Simulation summary

Formula	Space group	Case	Method	Remark	Least direct gap by G0W0 from r2SCAN [eV]	Excess of the least direct gap over the band gap by G0W0 from r2SCAN [eV]	expt.
ordered Sr₀.₇₅Ca₀.₂₅O₂	I4/mcm, #140	start: r²SCAN	G0W0 from r²SCAN	-	6.14	0.00	-
monoclinic As2Se3	P21/c	start: r²SCAN	G0W0 from r²SCAN	-	2.44	0.26	As2Se3 (phase not stated): smallest direct gap = 2.0 eV (single crystal, 300 K, optical absorption)
ordered W₀.₅Mo₀.₅Te₂	P6̄m2, #187	start: r²SCAN	G0W0 from r²SCAN	-	1.26	0.12	-
Ga₄Sb₃Se₄	P312, #149	start: r²SCAN	G0W0 from r²SCAN	-	1.29	0.00	-
DyAlO₃	Pnma, #62	-	G0W0 from r²SCAN	4f levels left out	8.57	0.00	-
InAl4As5	P21	start: r²SCAN	G0W0 from r²SCAN	-	2.58	0.06	-
RbBO₂	R3̄c, #167	-	G0W0 from r²SCAN	-	7.31	0.00	-
Sr₂VO₄I	Pbcm, #57	start: r²SCAN	G0W0 from r²SCAN	-	5.54	0.02	-
Zr₃GeO₈	I4̄2m, #121	start: r²SCAN	G0W0 from r²SCAN	-	6.35	0.21	-
LiHgGaS₃	Cc, #9	start: r²SCAN	G0W0 from r²SCAN	-	3.17	0.00	-
ZnBe4S5	P21	start: r²SCAN	G0W0 from r²SCAN	-	5.63	0.11	-
YRhO₃	Pnma, #62	start: r²SCAN	G0W0 from r²SCAN	-	2.12	0.00	-
Be2SiS4	I-4	-	G0W0 from r²SCAN	-	4.23	0.00	-
Li₂Mo₃S₄	P1, #1	start: r²SCAN	G0W0 from r²SCAN	-	2.13	0.10	-
RhBO₃	R3̄c, #167	start: r²SCAN	G0W0 from r²SCAN	-	2.69	0.03	-
CdRh₂S₄	Fd3̄m, #227	start: r²SCAN	G0W0 from r²SCAN	-	1.67	0.09	-